Crystal & Symmetry & System & Method & Remark & Electron effective mass [m0] \\
\hline
Zn6S2Se3Te & P3m1 & +3% shear strain between [0001] and [1-100] & PBE+D3(BJ)+U & - & 0.14 \\
SnSi2Ge3 & Cc, monoclinic & biaxial ε∥ = -0.75%, (001) plane & r2SCAN & - & 0.27 \\
Zn2HgS2Se & Cm, monoclinic & - & PBEsol+D3(BJ) & - & 0.10 \\
BaSr2Sn3O9 & P4/mmm & - & r2SCAN & - & 0.22 \\
HfTi3O8 & C2/m & - & PBE & doubtful & 0.90 \\
Na2TaNbO6 & R3 & - & PBE & - & 2.96 \\
Na2MgSe2 & Ibam, orthorhombic & - & PBEsol & - & 0.21 \\
MgZnSnSe4 & Aem2, orthorhombic & - & PBEsol & - & 0.16 \\